1. Cl-covered Si(001)-2×1, neutral Al atom on Si's site, 2.36 nm² cell: r2SCAN+rVV10 (remark: this method missed its lab check) segregation energy to the first (top) atomic layer from the 9th (negative = energetically favored) -0.76 eV, segregation energy from the ninth to the second atomic layer, negative if favourable 0.01 eV, layer-9-to-layer-3 segregation energy, inter-row position, negative values favour segregation -0.22 eV, E_seg(9→3), site below a dimer row, negative = favourable 0.11 eV, segregation energy from the ninth to the fourth atomic layer (between the dimer rows), negative if favourable -0.14 eV, E_seg, 9th → 4th layer, under a dimer row (negative if favorable) 0.10 eV
2. aqueous [Ti(C2H3O2)(OH)3(H2O)] complex, distorted octahedral, singlet, ligand bound by 2 carboxyl O; ligand, in any protonation state: acetate: ωB97M-V/SMD//B3LYP-D4 with no outer waters min. Wiberg BO for Ti–O(carboxyl) 0.30, Ti–O(ligand carboxyl) Wiberg bond order (max.) 0.38, min. Ti–O(hydroxo) Wiberg bond order (WBO) 0.97, largest Ti–O(hydroxo) Wiberg bond index 1.00, Ti–OH₂ bond order (Wiberg) 0.23
3. polar orthorhombic Hf0.5Zr0.5O2 (space group 29) with cation-site Ga at 6.25% and compensating O vacancies on 1.56% of the O sublattice, single-domain (111) epitaxial film at 0% in-plane biaxial strain, single Hf15Zr15Ga2O63 SQS, 1 ∥ long axis, 3 ∥ polarization defined relative to the fluorite phase: PBEsol (remark: not checked against measurements) stiffness coefficient C44 70 GPa, stiffness coefficient C55 65 GPa, stiffness coefficient C66 103 GPa
4. cation-deficient wurtzite AlN with 2.08% of cation sites vacant to compensate O on 6.25% of anion sites, (0001) film under +1% biaxial epitaxial strain, Al47N45O3 cell: PBEsol (remark: not checked against measurements) lattice constant a 3.145 Å, c lattice parameter 4.940 Å
5. the reaction SiH2Cl2* → SiH2Cl* + Cl* on Si-terminated C54-TiSi2(111): harmonic transition-state theory on r2SCAN+rVV10//rev-vdW-DF2 (remark: the same calculation in rev-vdW-DF2 missed its lab check on barriers; only an estimate, as no saddle converged) base-10 logarithm of the forward reaction rate constant in s⁻¹ at 200 °C 10.6, base-10 logarithm of the forward reaction rate constant in s⁻¹ at 300 °C 11.0, base-10 logarithm of the forward reaction rate constant in s⁻¹ at 400 °C 11.2, log10 of the reverse reaction rate per site in s⁻¹ at unit coverages and 300 °C 8.7, log10 of the reactive sticking coefficient at 300 °C -1.3
6. bare, unpassivated amorphous InGaZnO4, Ru atom (bonded to 4 O, and to 2 O of the surface) of intact adsorbed RuO4, coverage 0.86 × 10¹⁴ cm⁻²: r2SCAN ΔSCF on r2SCAN+rVV10 geometries (remark: its lab check passed, but had no case like this; one small patch, and a learned potential made the glass; its calibration, in a metal, may not carry over; less sure, as electrons probably drifted into a level that the hole pulls down; functionals disagree widely; less sure for a transition metal in a compound) Ru 3d5/2 binding energy (referenced to the vacuum level of the adsorbate-free surface, calibrated to one measured line) 292.99 eV
7. gaseous CF3CH2OH⁻, doublet, in loosely held pieces, anion of: 2,2,2-trifluoroethanol: ωB97X-D3(BJ) (remark: the ion is at best metastable) lowest F Hirshfeld atomic charge -0.54 e, max. Hirshfeld charge on one F atom -0.10 e, lowest integrated spin density on a single F atom (Hirshfeld partitioning) 0.00, maximum Hirshfeld spin population on a single F atom 0.10
8. gas-phase dissociative electron attachment e⁻ + CuCl(PMe3) → Cu(PMe3)⁻ (as loosely held pieces) + Cl: PBE0-D3(BJ)//ωB97X-D3(BJ) (remark: not checked against measurements) Eth (thermochemical, 0 K) 4.57 eV